Simulation summary

| formula | space group | method | softest optical mode frequency at q = 0 (negative if unstable) [cm⁻¹] |
|---|---|---|---|
| N$_3$WY | C2/m | GGA-PBEsol | 86.96 |
| Pb$_5$SSe$_3$Te | I4mm | GGA-PBEsol | -35.50 |
| La2Ni2GeSi | P-6m2 | MACE-MPA-0 (machine-learned potential) | 70.63 |
| CdSeTe$_4$Zn$_4$ | R3m | GGA-PBEsol | 25.72 |
| MoCo8 | I4/mmm | GGA-PBEsol | 160.3 |
| CuMnTe$_3$Y | Cmcm | rVV10 | 35.37 |
| MgAcReO6 | P312 | SevenNet-0 (machine-learned potential) | 76.85 |
| Mg$_2$PtSiSr | I4mm | GGA-PBEsol | 91.80 |
| AuInSc | P6$_3$/mmc | GGA-PBEsol | 54.37 |
| O$_4$TiV | P2$_1$/m | SevenNet-l3i5 (machine-learned potential) | 27.22 |
| ZnTa2O6 | Imm2 | MACE-MPA-0 (machine-learned potential) | 74.20 |
| AlCOY | R$\bar{3}$m | MACE-MPA-0 (machine-learned potential) | 97.31 |
| SSe$_4$Sn$_5$ | I4/mmm | GGA-PBEsol | -41.39 |
| Co$_3$Cu$_2$ | R$\bar{3}$m | GGA-PBEsol | 78.77 |
| InSeO3F | P21/m | GGA-PBEsol | 26.15 |
| Ti5WMn4 | P4/mmm | r²SCAN | 45.89 |